DFT results

Ba4In3Ga3Si2 (Imm2) by PET-OMat-S (machine-learned potential) (remark: doubtful: the cell and its end members may not have kept one structure) → enthalpy of mixing ΔH_mix from the P-6m2 end members Ba2Ga3Si and Ba2In3Si 13.99 meV atom⁻¹